Calculated properties

When an O vacancy (charge +1; the missing O was bonded to 1 In, 1 Ga and 2 Zn; nearest metals Ga at 1.6 Å, Zn at 2.1 Å, In at 2.3 Å, Zn at 2.7 Å and Ga at 3.4 Å) in melt-quenched amorphous InGaZnO$_{4}$ (quench rate 270 K/ps) is calculated with HSE06 on r2SCAN geometries (remark: not checked against measurements; a learned potential made the glass; the structure isn't a minimum in HSE06; this form is never the stable one in HSE06), the standard deviation σ of the entire In, Ga and H hyperfine pattern in ESR is 69.7 mT, the rms width of the whole ESR spectrum from In, Ga and H hyperfine coupling with the dominant nucleus omitted is 3.8 mT and the spin PR (fraction of the ~170-atom supercell) is 0.037.